Simulation summary

When the gas-phase reaction PtMe2(tmeda) → PtMe(tmeda) + Me (tmeda: tetramethylethylenediamine) is calculated with a collision-limit estimate on ωB97M-V//PBE0-D3(BJ) (remark: not checked against measurements), the log10 of the upper limit to the high-pressure-limit rate constant (s⁻¹) at 200 °C is -14.8, the log10 of the upper limit to the high-pressure-limit rate constant (s⁻¹) at 300 °C is -8.9 and the log10 of the upper limit to the high-pressure-limit rate constant (s⁻¹) at 400 °C is -4.7.

When the gas-phase reaction TaF4(hmds) → TaF4 + hmds (hmds: bis(trimethylsilyl)amido) is calculated with a collision-limit estimate on ωB97M(2)//PBE0-D3(BJ) (remark: not checked against measurements), the log10 of the upper limit to the high-pressure-limit rate constant (s⁻¹) at 200 °C is -28.4, the log10 of the upper limit to the high-pressure-limit rate constant (s⁻¹) at 300 °C is -19.7 and the log10 of the upper limit to the high-pressure-limit rate constant (s⁻¹) at 400 °C is -13.6.

When the gas-phase reaction Ga(NEt2) → Ga + NEt2 is calculated with a collision-limit estimate on ωB97M(2)//PBE0-D3(BJ) (remark: not checked against measurements), the log10 of the upper limit to the high-pressure-limit rate constant (s⁻¹) at 200 °C is -17.0, the log10 of the upper limit to the high-pressure-limit rate constant (s⁻¹) at 300 °C is -11.1 and the log10 of the upper limit to the high-pressure-limit rate constant (s⁻¹) at 400 °C is -7.0.

When the gas-phase reaction Ru(allyl)2 → Ru(allyl) + allyl is calculated with a collision-limit estimate on r2SCAN-D4//PBE0-D3(BJ) (remark: not checked against measurements; a ground state's spin is unsure), the log10 of the upper limit to the high-pressure-limit rate constant (s⁻¹) at 200 °C is -14.1, the log10 of the upper limit to the high-pressure-limit rate constant (s⁻¹) at 300 °C is -8.2 and the log10 of the upper limit to the high-pressure-limit rate constant (s⁻¹) at 400 °C is -4.1.